Simulation summary

Q: What does r2SCAN+rVV10 give for InAlS3 (space group Cmc21)?
A: The isochoric specific heat capacity (298 K) is 0.460 kJ/(kg K).

Q: What does r2SCAN+rVV10 give for CdZnSe2 (space group Cm)?
A: The isochoric specific heat capacity (298 K) is 0.284 kJ/(kg K).